Within HSE06, Sm3GaO6 (Cmc21, orthorhombic) (remark: 4f levels left out) is found to have a calculated E_g (direct) of 5.47 eV.

Cu2ZnSiSeS3 (Cm) was studied in HSE06, where its calculated E_g (direct) equals 2.28 eV and its calculated electronic band gap E_g with SOC included equals 2.27 eV.

Within r²SCAN, chalcopyrite GaAlAs2 (I-42d, tetragonal) is found to have a calculated E_g (direct) of 1.78 eV.

Within HSE06, KScGe2O6 (C2/c, monoclinic) is found to have a calculated E_g (direct) of 5.69 eV.